Calculated properties

When a Hg-for-Ga substitution (site 2 of 6) in a sheet of Ga6SeTe5 (sublattice concentration 1/18) is calculated with HISS (remark: doubtful), the ionisation energy is 5.71 eV.
When the neutral Pt vacancy in Au3PtY4 in Pmm2, No. 25 (32-site supercell, all Δμ = 0 relative to the elemental phases) is calculated with r²SCAN+D3(BJ)+SOC (remark: doubtful: it includes the strain energy of another functional's geometry), the formation enthalpy is 2.87 eV.
We ran r²SCAN+SOC on AsHfPd (10-10) in P-62m, No. 189 (23.0 Å thick layer) and found that its work function φ is 3.95 eV.
When a S-for-I substitution (site 2 of 4) in I4Ra in P-1, No. 2 (sublattice concentration 1/24) is calculated with sX-LDA, the computed maximum bandgap in the neighbourhood of the Fermi energy is 1.095 eV, the computed ε(lowest unoccupied) − ε(highest occupied) is 0.800 eV, the total magnetic moment per cell is 1 Bohr magnetons and the maximum site-projected spin moment is 0.346 Bohr magnetons.
When Co3FeGa4 in P4/mmm, No. 123 is calculated with r²SCAN-L, the density of electronic states g(E) within roughly 0.4 eV on either side of the Fermi level is 0.512 states/eV per atom, the spin polarisation in the vicinity of the Fermi level is -17.54 % and the maximum site-projected spin moment is 2.256 Bohr magnetons.
We ran DFT (r2SCAN) on GeIrY (110) in Pnma, No. 62 (7.2 Å thick layer) and found that its work function φ is 3.82 eV.
When a (100) film of Pd2Si2Sr (around 8 Å in thickness) is calculated with DFT (LDA), the work function φ is 4.04 eV.
We ran DFT (PBEsol) on Hf4S3Zr2 in P-1, No. 2 and found that its polycrystalline longitudinal sound velocity is 4.755 km/s, its transverse acoustic velocity vT in polycrystalline form is 2.452 km/s and its Debye temperature derived from elastic moduli is 306.0 K.
When the (010) surface of Mg2TaN3 in C2/m (13.9 Å film) is calculated with hybrid DFT (HSE06) (remark: doubtful: it includes the strain energy of another functional's geometry), the γ_surf is 3.31 J/m2.
We ran r²SCAN+rVV10 on an Ir-for-In substitution (site 2 of 2) in gamma-indium(II) selenide in R3m, No. 160 (sublattice concentration 1/14) and found that its lattice parameter a is 4.019 angstrom, its lattice parameter c is 24.96 angstrom, its average of the 4 shortest interatomic distances from the doping site is 2.466 angstrom and its volume change per atom is -1.133 %.
We ran optB88-vdW on Zn4RuO6 in R-3c (remark: doubtful: it includes the strain energy of another functional's geometry) and found that its ΔEf is -1.31 eV per atom.
When AgHfZn (001) in P4/nmm, No. 129 (10.7 Å thick layer) is calculated with MS0, the work function φ is 4.19 eV.